First-principles data

r²SCAN run on MoNi4 [I4/m] finished: E_f = -0.04 eV/atom
RPA@r²SCAN run on NaSnP [P3m1] finished: E_f = -0.40 eV/atom